Simulation summary

With r2SCAN, we obtain for a (10-10) slab of bromellite (BeO) (BeO-terminated, with BeO beneath) a surface energy σ of 1.57 J m-2.
With r2SCAN, we obtain for a (1 0 0) slab of B2 AlNi in Pm-3m, no. 221 (terminated by a half-occupied layer of Al, with Ni beneath) a surface energy σ of 2.51 J m-2.
With r2SCAN, we obtain for the (13-3) surface of Zn3SeS2 in Cc (ending in Zn3SeS2 over Zn3SeS2) a mean E_surf of 0.50 J m-2 and an average of the principal surface stresses (mean of both faces, tension positive) of 0.3 N/m.
With r2SCAN, we obtain for a (0001) slab of AlGaAg2Y4 in R-3m, no. 166 (Ag-terminated, with Y beneath) a work function of 3.34 eV.